Simulation summary

transition-state theory on r2SCAN+rVV10 run on a-HfO2 with a surface OH coverage of 6.7 per nm², reaction O-H* + HfCl4 → O-HfCl3* + HCl at a full inhibitor layer of phenylphosphonic acid (bound by PhPO3H2 + OH* → PC6H5O3* + H* + H2O; 3.3 per nm²), 1.19 nm² surface unit cell, gas-phase pressure of 10 Pa (remark: not checked against measurements; an unconfirmed saddle; one patch of a glass that a learned potential made; with estimated vibrations) finished: log10 of the net rate per site in s⁻¹, ignoring competing reactions (150 °C) = -1.1, log10 of the net rate per site in s⁻¹, ignoring competing reactions (250 °C) = -1.3, log10 of the net rate per site in s⁻¹, ignoring competing reactions (350 °C) = -1.3
transition-state theory on r2SCAN+rVV10 run on clean W(110) surface, reaction Hf(NMe2)4 → Hf(NMe2)3* + NMe2* (Hf(NMe2)4 = tetrakis(dimethylamido)hafnium) at a full inhibitor layer of butanethiol (bound by BuSH → C4H9S* + ½ H2; 6.1 per nm²), 1.48 nm² surface unit cell, gas-phase pressure of 10 Pa (remark: not checked against measurements; from a constrained structure, not a true saddle; the final products' energy is unknown; with estimated vibrations) finished: log10 of the net rate per site in s⁻¹, ignoring competing reactions (150 °C) = -106.4, log10 of the net rate per site in s⁻¹, ignoring competing reactions (250 °C) = -87.4, log10 of the net rate per site in s⁻¹, ignoring competing reactions (350 °C) = -74.5
optB88-vdW//r2SCAN+rVV10 run on TiN (100), bare, reaction [C6H6N]* + TiI4 → I* + [C6H6N]TiI3* at a full inhibitor layer of aniline (bound by aniline → C6H6N* + ½ H2; 4.5 per nm²), less one molecule per cell,, simulation cell cross-section 1.78 nm² (remark: not checked against measurements; a product has no bond to the surface, and might desorb; other bonds change too) finished: reaction energy (from the separated reactants to the adsorbed products) = -0.86 eV
optB88-vdW//r2SCAN+rVV10 run on amorphous SiO2 with 4.1 OH per nm², reaction O-H* + SiH2I2 → O-SiH2I* + HI at a full inhibitor layer of (dimethylamino)trimethylsilane (bound by SiMe3(NMe2) + H* → SiC3H9* + C2H7N; 2.8 per nm²), less one molecule per cell,, 1.45 nm² cell (remark: not checked against measurements; one patch of a glass that a learned potential made; the slab has a lower form) finished: reaction energy (from the separated reactants to the adsorbed products) = -0.59 eV, reaction energy (from the separated reactants to the separated products) = -0.36 eV
r2SCAN+rVV10 run on clean Ru(0001) surface, tris(tert-butoxy)(hydroxy)silane adsorbed on a full inhibitor layer of (dimethylamino)trimethylsilane (bound by SiMe3(NMe2) → SiC5H14N* + ½ H2; 1.9 per nm²), less one molecule per cell,, simulation cell cross-section 1.57 nm² finished: shortest distance from the molecule's H to the surface's Ru = 2.71 Å, height of the precursor's Si above the undisturbed layer's top heavy atom = -0.2 Å, net Bader charge of the adsorbed molecule = -0.15 e